{"formula": "amorphous Ta2O5 with 4.7 OH per nm²", "case": "reaction O-H* + MoO2Br2 → O-MoOBr2(OH)*, 1.27 nm² cell, gas at 10 Pa", "xc": "transition-state theory on HSE06-D3(BJ)//r²SCAN+rVV10", "remark": "r2SCAN+rVV10 missed its lab check on sticking probabilities; a higher saddle may lie on the way; includes a surface proton's move; one patch of a glass that a learned potential made; other bonds change too; the product can fall back, so it assumes a further step that takes 1 s; the slab has a lower form; with estimated vibrations", "log10(r_net / s⁻¹) per site at 150 °C, competing reactions neglected": -0.4, "log10(r_net / s⁻¹) per site at 250 °C, competing reactions neglected": -0.3, "log10(r_net / s⁻¹) per site at 350 °C, competing reactions neglected": -1.3, "log10(r_net / s⁻¹) per site at 450 °C, competing reactions neglected": -3.0}
{"formula": "LiTaO3", "sg": "R3c", "case": "LiNbO3-type structure, in tension along [10-11], other stresses relaxed", "xc": "r²SCAN", "transverse strain ε_[-12-10] under an applied tensile strain of 12.5% [%]": -1.7}
{"formula": "pristine W(110)", "case": "MoF6 adsorbed on a full inhibitor layer of pyridine (bound by pyridine → C5H4N* + ½ H2; 4.7 per nm²), less one molecule per cell,, in-plane cell area 1.48 nm²", "xc": "transition-state theory on r²SCAN+rVV10", "remark": "not checked against measurements; it binds more strongly between the inhibitors; the adsorbed precursor is ionized, so this holds only at about one per cell; with estimated vibrations", "Arrhenius activation energy of molecular desorption at 400 °C [eV]": 2.21, "log10 of the prefactor of molecular desorption in s⁻¹ at 400 °C": 15.3, "log10 of the first-order rate constant for molecular desorption in s⁻¹ at 250 °C": -6.0, "log10 of the first-order rate constant for molecular desorption in s⁻¹ at 400 °C": -1.2, "log10 of the first-order rate constant for molecular desorption in s⁻¹ at 550 °C": 1.8}
{"formula": "a-InGaZnO (In:Ga:Zn = 10:1:1)", "case": "O atom (neighbours In at 2.06 Å (which has 5 O), In at 2.10 Å (6 O), In at 2.11 Å (5 O)), quenched sample no. 1, free of defects, convolved with a 1 eV broadening function, energies calibrated on the observed peak of ZnO", "xc": "r²SCAN with half a core hole", "remark": "such values missed their lab check; a learned potential made the glass", "photon energy at which the O K-edge absorption cross section first reaches 0.25 Mb [eV]": 531.38, "O K-edge absorption centroid position in the 528–548 eV window [eV]": 538.37, "O K-edge NEXAFS peak position (1st of 3) [eV]": 533.0, "hν at the 2nd of 3 O K-edge absorption maxima [eV]": 534.7, "energy of the 3rd of 3 peaks in the O K-edge XAS spectrum [eV]": 537.8}
{"formula": "monoclinic HfO2", "sg": "P21/c", "case": "interstitial B, net spin 0 μB at charge +3 and 1 μB at charge +2, in a metastable form at charge +3", "xc": "HISS", "remark": "one charge is never the lowest (negative U)", "mass-weighted displacement ΔQ between charge states +3 and +2 [amu^½ Å]": 3.21, "largest atomic displacement between the +3 and +2 charge states [Å]": 0.45}
{"formula": "alpha-Al2O3", "case": "Os_Al, total magnetization (μB): 3 for q = +2, 2 for q = +1", "xc": "r²SCAN + one-dimensional multiphonon theory with HSE06 coupling", "remark": "depends on where the coupling is taken; such values missed their lab check badly, and real capture can be far faster", "direct non-radiative multiphonon capture cross-section for holes at 300 K, defect initially in charge state +1 [cm²]": 1.9e-20}
{"formula": "gas-phase dissociation BH2(NEt2)⁺ → BH2⁺ + NEt2", "xc": "ωB97M-V//ωB97X-D3(BJ)", "remark": "not checked against measurements", "0 K dissociation energy [eV]": 4.90}
{"formula": "reaction NFCl2(g) + e⁻ → NFCl⁺(g) + Cl⁻(g) + e⁻", "xc": "r²SCAN-D4//ωB97X-D3(BJ)", "remark": "not checked against measurements", "thermodynamic threshold (T = 0 K) [eV]": 8.60}
{"formula": "Si–C bond cleavage in the SiC or SiCO cluster model Si(OH)3-CH(SiH3)2 by HF2⁻ in aqueous solution", "case": "3 additional explicit water molecules, 1 M etchant, associative mechanism", "xc": "ωB97M-V/SMD//B3LYP-D4", "remark": "this method missed its lab check; the change with temperature is unreliable", "largest free energy barrier at 80 °C measured from the reactants or any preceding minimum [kJ/mol]": 129.1, "log10 of the reaction rate per bond in 1/s from the Eyring equation at 80 °C with 1 M etchant": -6.2}
{"formula": "gas-phase reaction BH2OC(CH3)(CHC(CH3)(O)) → BHOC(CH3)(CHC(CH3)(O)) + H", "xc": "a collision-limit estimate on PBE0-D3(BJ) with Lindemann falloff", "remark": "not checked against measurements", "log k upper limit (base 10, k in s⁻¹) at 300 °C and 100 Pa N2": -4.6}
{"formula": "atomic Mn on single-layer graphene (isolated adatom)", "xc": "r²SCAN+rVV10 in VASP", "remark": "this method missed its lab check on barriers", "surface migration energy by the hopping mechanism, easiest direction [eV]": 0.126}
{"formula": "interstitial Mg in amorphous MgSiO3", "case": "most stable site in each amorphous cell, cell-averaged", "xc": "PBEsol on r²SCAN geometries", "remark": "not checked against measurements; a learned potential made the glass; a charge between them is left out, as it didn't stay on the guest", "(+2/0) transition level above the valence band [eV]": 2.90}
{"formula": "EtCpH on Ru(10-15)", "case": "EtCpH: 1-ethylcyclopentadiene", "xc": "rev-vdW-DF2", "ΔE_ZPE,ads [eV]": -0.02, "sum of net atomic Bader charges over the adsorbate [e]": -0.26, "ΔΦ upon adsorption (1 adsorbate per 1.35 nm²) [eV]": -0.66, "highest harmonic wavenumber of the adsorbate [cm⁻¹]": 3096}
{"formula": "amorphous gallium zinc oxide with an atomic Ga:Zn ratio of 5:1", "case": "O atom (neighbours Ga at 1.86 Å (which has 4 O), Ga at 1.90 Å (4 O), Ga at 1.97 Å (3 O); 2.76 Å from the defect) at an O vacancy (charge +1; the missing O was bonded to 2 Ga and 1 Zn; nearest metals Ga at 1.8 Å, Zn at 2.0 Å, Ga at 2.7 Å, Ga at 3.2 Å and Ga at 3.7 Å)", "xc": "LAK on r²SCAN geometries", "remark": "not checked against measurements; a learned potential made the glass; this form is never the stable one in HSE06", "isotropic ¹⁷O hyperfine constant a_iso [MHz]": -82.0, "principal ¹⁷O hyperfine coupling constant of smallest magnitude [MHz]": -68.0, "intermediate-magnitude ¹⁷O A-tensor principal component [MHz]": -69.0, "¹⁷O hyperfine tensor eigenvalue of greatest magnitude [MHz]": -108}
{"formula": "Ti_5 cluster on the clean GaN(10-10) surface", "case": "prior to any reaction with the substrate", "xc": "GGA-PBEsol", "remark": "the same calculation in r2SCAN+rVV10 missed its lab check; rests on an intact structure that is metastable against reacting with the surface; the flat form isn't level", "energy of the heaped or upright form less the flat-lying form [eV]": 0.10}
{"formula": "amorphous InGaZnO4 generated with a cooling rate of 270 K/ps", "case": "In atom (bonded to 5 O; 3.62 Å from the defect) at an O vacancy holding two H (charge 0; as two H on metals; the missing O was bonded to 2 Ga and 1 Zn; nearest metals Zn at 1.8 Å, Ga at 2.0 Å, Ga at 2.2 Å, In at 3.6 Å and Zn at 3.7 Å)", "xc": "r²SCAN", "remark": "not checked against measurements; a learned potential made the glass; includes a lasting rearrangement of the glass; with the core hole its sign may differ", "initial-state ΔBE(In 1s) vs. the In mean in the defect-free film [eV]": -0.05, "In 1s binding energy shift in the initial-state approximation, relative to the same atom without the defect [eV]": -0.37}
{"formula": "gaseous Mo(HCOO)Cl3", "xc": "r²SCAN-D4//ωB97X-D3(BJ)", "remark": "the singlet is spin-contaminated, so the true gap may be twice this", "ΔEST (singlet minus triplet) [kJ/mol]": 43.4}
{"formula": "adatom of hydrogen on the (111)-oriented aluminum surface", "case": "2.0 H/nm², most stable site", "xc": "BEEF-vdW on rescaled rev-vdW-DF2 geometries", "remark": "the same calculation in rev-vdW-DF2 missed its lab check on pure metals", "adsorption energy per H atom with respect to H2 gas (negative when exothermic) [eV]": 0.35}
{"formula": "CH2CHN(CH2)CH2 adspecies on the Si termination of NiSi2(111)", "xc": "rev-vdW-DF2", "sum of net atomic Bader charges over the adsorbate [e]": -1.18, "ΔΦ upon adsorption (1 adsorbate per 1.15 nm²) [eV]": -0.94, "highest harmonic wavenumber of the adsorbate [cm⁻¹]": 3069}
{"formula": "hydroxylated monoclinic ZrO2(001), with 7.5 bridging OH per nm²", "case": "reaction O-H* + Ti(OiPr)4 → O-Ti(OiPr)3* + iPrOH (first ligand exchange), 1.07 nm² cell", "xc": "rev-vdW-DF2//r²SCAN+rVV10", "remark": "r2SCAN+rVV10 missed its lab check on barriers", "maximum uphill energy along the full pathway through desorption, from any state to any later one [eV]": 1.13}
{"formula": "silicon nitride wet-etch step in which aqueous H3O⁺ breaks the Si-N bond of the model cluster Si(NH2)3-NH2 by acid hydrolysis", "case": "3 additional explicit water molecules, 1 M etchant, associative mechanism", "xc": "DLPNO-CCSD(T)/CBS//B3LYP-D4 plus ωB97M-V/SMD solvation", "remark": "this method missed its lab check", "relative Gibbs energy of the post-reaction complex (25 °C, separated reactants as zero) [kJ/mol]": -134.4}
{"formula": "a-Si3N4 with an areal density of 4.3 per nm² for NH2 and 4.3 per nm² for NH", "case": "reaction N-H* + HfCp(NMe2)3 → N-Hf(C5H5)(NMe2)2* + HNMe2 (HfCp(NMe2)3 = (cyclopentadienyl)tris(dimethylamido)hafnium) at a full inhibitor layer of acetic acid (bound by AcOH + NH2* → C2H3O2* + NH3; 4.3 per nm²), in-plane cell area 1.16 nm²", "xc": "optB88-vdW//r²SCAN+rVV10", "remark": "not checked against measurements; a spectator ligand has slipped on or left its metal; its edge-sharing tetrahedra may be unusually reactive; one patch of a glass that a learned potential made; the slab has a lower form", "reaction energy to the adsorbed products, relative to the separated reactants [eV]": 1.03}
{"formula": "second intermediate in the aqueous cleavage of the Si-N bond of Si(NHSiH3)3-NH2 (a cluster model of silicon nitride) by HO2⁻ (keeping its O-O bond)", "case": "3 further explicit waters, etchant at 1 mol/L, associative path; at this point: adduct", "xc": "B3LYP-D4/C-PCM", "length of the Si–N bond to the leaving group [Å]": 2.038, "d(Si–O) of the new bond [Å]": 1.764, "∠(new bond, bond to LG) [deg]": 176}
{"formula": "wurtzite AlN with Er on 4.17% of the cation sites", "case": "stress-free, one quasi-random Al46Er2N48 cell", "xc": "r²SCAN+rVV10", "CN_eff(Al)": 4.0, "mean bond length at Al sites [Å]": 1.894, "CN_eff(Er)": 4.0, "mean bond length at Er sites [Å]": 2.162, "CN_eff(N)": 3.9, "mean bond length at N sites [Å]": 1.897}
{"formula": "orthorhombic HfO2 (Pbcn, nonpolar) doped with 3.12 cation% Sc and 1.56 anion% F", "case": "cell and ions relaxed to zero stress, single Hf31ScO63F SQS cell", "xc": "GGA-PBEsol", "remark": "not checked against measurements", "energy relative to the polar orthorhombic Pca2_1 phase [meV per formula unit]": 65.9}
{"formula": "gas-phase dissociative ionization e⁻ + SbCl2(OEt) → SbCl(OEt) + Cl⁺ + 2 e⁻", "xc": "r²SCAN-D4//ωB97X-D3(BJ)", "remark": "not checked against measurements", "thermodynamic threshold (T = 0 K) [eV]": 16.60}
{"formula": "pristine Mo(110)", "case": "reaction [C2H5O]* + Mo(CO)6 → [C2H5O]Mo(CO)5* + CO at a full inhibitor layer of ethanol (bound by EtOH → C2H5O* + ½ H2; 5.9 per nm²), less one molecule per cell,, 10 Pa gas pressure, 1.54 nm² cell", "xc": "transition-state theory on rev-vdW-DF2//r²SCAN+rVV10", "remark": "not checked against measurements; a structure isn't fully relaxed; an upper limit; from a constrained structure, not a true saddle; other bonds change too; the final products' energy is unknown; the reference layer relaxed to a lower form; the true top may be higher; with estimated vibrations", "log10(r_net / s⁻¹) per site at 150 °C, competing reactions neglected": -36.2, "log10(r_net / s⁻¹) per site at 250 °C, competing reactions neglected": -26.8, "log10(r_net / s⁻¹) per site at 350 °C, competing reactions neglected": -20.4}
{"formula": "pristine Cu(111)", "case": "hexanethiol adsorbed, in-plane cell area 0.88 nm²", "xc": "RPBE//r²SCAN+rVV10", "remark": "not checked against measurements; crowded by its periodic images", "molecular adsorption energy (negative if bound) [eV]": 0.37}
{"formula": "the Al adatom on Al-terminated CsCl-type RuAl(111)", "case": "ideal cut, lowest-energy termination", "xc": "GGA-PBEsol", "remark": "not checked against measurements; this ideal face wouldn't be stable in equilibrium; uses lower magnetic states in which it wasn't relaxed", "effective formation energy E_f,eff at T = 300 °C, referenced to the stoichiometric bulk [eV]": -0.19}
{"formula": "Ge1 Ni1", "sg": "Pnma", "case": "shear displacement by [010] across the (001) plane, slip between adjacent atomic layers 1.00 Å apart, cell setting with b < a < c", "xc": "LDA on r²SCAN geometries", "remark": "not checked against measurements", "γus (normal relaxation only) [mJ/m²]": 1637}
{"formula": "antipolar orthorhombic Pbca ZrO2 with an aluminum cation fraction of 6.25% and a compensating oxygen-vacancy concentration of 1.56% of O sites", "case": "epitaxial constraint: polar phase (111), biaxial strain +1%, orientation of lowest energy for this phase, 1 SQS, Zr30Al2O63", "xc": "r²SCAN+rVV10", "remark": "not checked against measurements", "minimum pseudocubic lattice parameter [Å]": 5.067, "intermediate-length cell edge in the pseudocubic setting [Å]": 5.093, "max(apc, bpc, cpc) [Å]": 5.258}
{"formula": "the reactant complex of the gas-phase oxidative addition Mo(CO)5 + HI → MoHI(CO)5", "case": "singlet", "xc": "ωB97M-V//ωB97X-D3(BJ)", "remark": "not checked against measurements", "enthalpy relative to the separated reactants at 298 K [kJ/mol]": -69.9}